Simulation summary

Calculations on Cs2(N3)Cl (P4/mmm) with r²SCAN yield a heat of formation of -0.87 eV/atom.

With r2SCAN+rVV10, we obtain for CuMg2I2Br3 (P2_1/m) a me* of 0.32 m0.

Calculations on Ra2AgAu intermetallic (Amm2) with GGA-PBEsol yield an electron-phonon-coupling-weighted log-average phonon energy of 6.2 meV and a λ⟨ω²⟩ of 15 meV².

With r²SCAN, we obtain for potassium scandium vanadium oxide (K3Sc2V3O12) (Ia-3d) a ρ of 3.33 g/cc, a signed distance to the hull of all other phases (positive above) of 2 meV/atom and a crystal binding energy relative to isolated atoms of 5.81 eV/atom.

Calculations on NbMoO5(ClO2) (P1) with r2SCAN+rVV10 yield a V/N of 14.5 Å^3/atom.

Calculations on ReAl4 intermetallic (Im-3m) with GGA-PBEsol yield an electron-phonon-coupling-weighted log-average phonon energy of 16.7 meV, a London penetration depth λL in the clean limit of 70 nm, a ξ0 (clean limit) of 51 nm, a superconducting gap anisotropy on the Fermi surface of 23 % and a λ⟨ω²⟩ of 330 meV².

Calculations on La4Pt2Au intermetallic (I-42d) with r²SCAN yield a current spin polarization (I_maj − I_min)/(I_maj + I_min) of 0.0 %, a minimum plasma energy ħω_p over all directions of 1.57 eV, an intraband plasma frequency maximised over crystal directions of 1.75 eV, a ρλ product of 29.9 10⁻¹⁶ Ω m², a minimum ρλ over the transport axes of 29.0 10⁻¹⁶ Ω m² and a product of bulk resistivity and mean free path along the least favourable axis of 32.1 10⁻¹⁶ Ω m².

With r²SCAN, we obtain for 1H-CaAlSi a photon-energy span of the optically clear window above the lowest-lying plasmon mode of 0.00 eV, a spectral width of the hyperbolic region of 0.14 eV, a C* of 9, a lightness L* of 70, a CIE a* of -9 and a CIELAB b* of -1.

With DD-r2SCANH with spin-orbit coupling, we obtain for silver thiophosphate (Cm) a minimum direct energy gap less the fundamental gap with the dielectric-dependent hybrid DD-r²SCANH of 0.22 eV.

Calculations on NbO2F (P4/mmm) with r2SCAN+rVV10 yield a net magnetic moment μ of 0.00 μB per atom.

In experiments on HfSiO4 (amorphous), the band gap is 6.0 eV. Calculations on scheelite-type hafnium silicate (I4_1/a) with r²SCAN yield a calculated VBM–CBM gap of 5.46 eV.

Calculations on lithium strontium magnesium phosphide (LiSr2Mg7P2) (P4/nmm) with r²SCAN yield a spectral width of the hyperbolic region of 0.09 eV, a C* of 12, a lightness L* of 88, a CIE a* of 2, a CIELAB b* of 12 and a minimum plasma energy over polarizations of 0.39 eV.

With r²SCAN, we obtain for barium orthoborate (R-3c) an electronic dielectric permittivity εel (r2SCAN meta-GGA) of 3.15.

With r2SCAN+rVV10, we obtain for yttrium indium sulfide (YInS2) (R-3m) a hole effective mass in the heaviest direction of 0.56 m0, a VB1–VB2 splitting at the VBM of 1.67 eV, a smallest vertical gap to the next band up among states near the conduction band edge of 0.08 eV, a smallest energy separation to the next band among states near the valence band maximum of 1.58 eV and a limited density-of-states mass mde for electrons of 2.29 m0.

With phonons at Γ and the response to a field (r2SCAN), we obtain for β-tellurium dioxide (Pbca) (temperature: 300, bands: hse06, carriers: holes, doping: 19) a low-frequency dielectric constant used as input to AMSET of 14.8 and a ħω_po of 50 meV.

With a learned potential, quasi-harmonic to first order, on a structure that the potential relaxed and DFT didn't, we obtain for DyRhBi intermetallic (Pnma) a MLIP-predicted c-axis CTE at room temperature of 14.7 ppm/K.